rVV10 run on Mg2H2O3 (P-3m1), -1% uniaxial strain along [11-20] finished: V/N = 9 Å^3/atom